Calculated properties

With r2SCAN on r2SCAN+rVV10 geometries, we obtain for a Cl atom (in Cl2OS; bonded to S; Cl-S 2.06 Å) of reacted SOCl2 (turned into CH3Cl2OS (with CH3 from the slab, on Si)) on α-cristobalite SiO2(101) slab terminated by 2.4 Me3SiO and 2.4 OH groups per nm² of surface (adsorption density 0.61 nm⁻²) (remark: one of several forms of this termination; other products may be lower) a Bader charge on Cl in the ground state of -0.21 e.

Calculations on a Cl atom (bonded to Zr, and to Hf of the surface; one of 2 alike) of intact adsorbed ZrCl4 on F-terminated amorphous HfO2 (6.7 F nm⁻²) (adsorption density 0.84 nm⁻²) with r2SCAN on r2SCAN+rVV10 geometries (remark: one small patch, and a learned potential made the glass; the surface is metastable, as it has a lower form; a bond of the surface opens) yield a Bader charge on Cl in the ground state of -0.63 e, a Bader charge on Cl in the core-hole state, including the charge of the hole of 0.07 e, a Bader electrons gained by the adsorbate upon core-hole creation (overestimates the charge transfer) of 0.17 and a spread of the Cl 2p3/2 initial-state shifts across like atoms (highest minus lowest) of 0.23 eV.

Calculations on chlorine trapped by the aluminum vacancy in AlV2C (space group P63/mmc) (Cl coordinated by 3 V) with r2SCAN yield a Bader charge on Cl of -0.91 e and a volume of the Cl atom's Bader basin of 17.6 Å3.

With r2SCAN, we obtain for a single Cl atom inserted into amorphous Ta75Si25 (in one cell, at the highest saddle of the easiest endless path, with nearby atoms Ta 2.33, Ta 2.34, Ta 2.40, Ta 2.41, Ta 2.95 Å away) (remark: a learned potential made the glass) a Bader charge on Cl of -0.96 e, a Cl partial volume (approx.) of 21.5 Å3 and a displacement of the most displaced host atom (Ta) of 1.12 Å.